Calculated properties

- Mg8Pt4Pd2ZnAu [P2/m]: HSE cell volume per atom 16.1 Å³/atom